First-principles data

According to HSE06-D3(BJ)//r2SCAN+rVV10, the reaction HfI2* + 2 F* → HfF2I2(g) at the added Hf atom (originally bonded to 6 F) on HfF<sub>4</sub>(100) with a single extra HfF<sub>4</sub> formula unit (surface unit cell of 1.52 nm²) (remark: not checked against measurements) has a desorption energy of the etch product of 1.79 eV.

According to HSE06-D3(BJ)//r2SCAN+rVV10, the reaction Hf(SCH3)4* → Hf vacancy + Hf(SCH3)4(g) at a top Hf atom (originally bonded to 6 F) on HfF<sub>4</sub> (100) (surface unit cell of 1.52 nm²) (remark: not checked against measurements; a state may be metastable) has a desorption energy of the etch product of 3.75 eV.